Computed values

L12 VPd3, under uniaxial strain of +3% in the [001] direction by TPSS → net magnetization 0.3 μ_B/atom
Co2Al3 (I4/mmm) by PBEsol+SOC → net magnetization 0.2 μ_B/atom
FeCo8 (I4/mmm) by r2SCAN-L → net magnetization 1.8 μ_B/atom
NiCr2SnO6 (R3), -1.5% isotropic strain within the (11-20) plane by DFT-r2SCAN → net magnetization 0.4 μ_B/atom